Computed values

At the optB88-vdW//rev-vdW-DF2 level, the elementary step NH3* → NH2* + H* on the Ru(0001) surface precovered by 1.9 Me-amd nm⁻² (1.59 nm² cell, Me-amd: N,N'-dimethylacetamidinate) (remark: the same calculation in rev-vdW-DF2 missed its lab check on clean surfaces' barriers; the clean surface's cell may differ in width) shows an energy of the transition state less that on the clean surface, both relative to the gas of 0.15 eV.
According to r2SCAN+rVV10//rev-vdW-DF2, the reaction H2O* → OH* + H* on Ir(211) precovered with 1.6 hfac per nm² (1.82 nm² cell, hfac: hexafluoroacetylacetonate) (remark: the same calculation in rev-vdW-DF2 missed its lab check on clean surfaces' barriers; the clean surface's cell may differ in width) has an energy of the transition state less that on the clean surface, both relative to the gas of -0.08 eV.
According to r2SCAN+rVV10//rev-vdW-DF2, the elementary step CH3CH(CH3)OH* → CH3CH(CH2)OH* + H* on Rh(111) precovered with 1.9 cyclopentadienyl groups per nm² (1.57 nm² cell) (remark: the same calculation in rev-vdW-DF2 missed its lab check on clean surfaces' barriers; the slab's lower magnetic state isn't used; the clean surface's cell may differ in width) has an energy of the transition state less that on the clean surface, both relative to the gas of 0.19 eV.
At the optB88-vdW//rev-vdW-DF2 level, the reaction SiHI2* → SiI2* + H* on Si-terminated Mo3Si(110) precovered with 4.4 Cl per nm² (1.35 nm² cell) (remark: the same calculation in rev-vdW-DF2 missed its lab check on clean surfaces' barriers; the clean surface's value is doubtful) shows an energy of the transition state less that on the clean surface, both relative to the gas of -0.31 eV.